Simulation summary

## C_N-doped cubic BN (F-43m) at 6.25% N-site occupancy (5.3×10^21 cm^-3), periodic dopants in charge state q = 0, undoped lattice parameters from r2SCAN, w/o SOC
r²SCAN results
remark: not checked against measurements
band-unfolding weight on the Fermi surface: 65 %
C character of the band at the Fermi surface: 18 %
projected weight of the undoped band on the atom to be replaced, at the Fermi surface: 5.2 %

## CdTe (F-43m) with Cl replacing 6.25% of the Te atoms (9.0×10²⁰ cm⁻³), periodic doping, neutral charge state, lattice vectors held at pristine r2SCAN+rVV10 values, SOC off
r²SCAN results
remark: not checked against measurements
band-unfolding weight on the Fermi surface: 64 %
Cl character of the band at the Fermi surface: 4.3 %
projected weight of the undoped band on the atom to be replaced, at the Fermi surface: 2.8 %

## InAs (F-43m) at 6.25% Sn occupancy of the As site (1.1×10²¹ Sn atoms per cm³), periodic doping, neutral charge state, lattice vectors held at pristine r2SCAN+rVV10 values, SOC off
r²SCAN results
remark: not checked against measurements
band-unfolding weight on the Fermi surface: 59 %
Sn character of the band at the Fermi surface: 18 %
projected weight of the undoped band on the atom to be replaced, at the Fermi surface: 4.6 %

## AlP (F-43m) with Cd replacing 3.12% of the Al atoms (7.6×10²⁰ cm⁻³), periodic dopants in charge state q = 0, undoped lattice parameters from r2SCAN, w/o SOC
r²SCAN results
remark: not checked against measurements
band-unfolding weight on the Fermi surface: 62 %
Cd character of the band at the Fermi surface: 7.5 %
projected weight of the undoped band on the atom to be replaced, at the Fermi surface: 0.5 %